Computed values

According to TASK, interstitial O near the interface of monoclinic HfO2(001) on amorphous SiO2 (2.2 Å into the monoclinic HfO2 from interface 1, bonded to 2 Hf + 1 O at charge +2, bonded to 2 Hf + 1 Si at charge -2) (remark: one site in one model; not converged with the cell's size; its depth differs with its charge; the same calculation in HSE06 missed its lab check) has a (+2/+1) charge transition level above the VBM of monoclinic HfO2 of 0.75 eV.